DFT results

Calculations on LaNiO₃ in I4/mcm with r²SCAN+U yield an Im ε_inter at ħω = 0.5 eV of 4.2, an Im ε_inter at ħω = 0.75 eV of 5.0, an Im ε_inter at ħω = 1 eV of 7.2, an Im ε_inter at ħω = 1.25 eV of 7.4, an Im ε_inter at ħω = 1.5 eV of 5.3 and an Im ε_inter at ħω = 2 eV of 3.3.
With r²SCAN+rVV10, we obtain for BaTaP in P4/nmm an Im ε_inter at ħω = 3 eV of 11 and an Im ε_inter at ħω = 5 eV of 6.4.
Calculations on Y2Rh3Al in R-3m with r2SCAN meta-GGA yield an Im ε_inter at ħω = 0.5 eV of 41, an Im ε_inter at ħω = 0.75 eV of 26, an Im ε_inter at ħω = 1 eV of 27, an Im ε_inter at ħω = 1.25 eV of 35, an Im ε_inter at ħω = 1.5 eV of 31 and an Im ε_inter at ħω = 2 eV of 23.
Calculations on NiCu in P6₃/mmc with r2SCAN meta-GGA yield an Im ε_inter at ħω = 0.5 eV of 79, an Im ε_inter at ħω = 0.75 eV of 48, an Im ε_inter at ħω = 1 eV of 35, an Im ε_inter at ħω = 1.25 eV of 31, an Im ε_inter at ħω = 1.5 eV of 27 and an Im ε_inter at ħω = 2 eV of 20.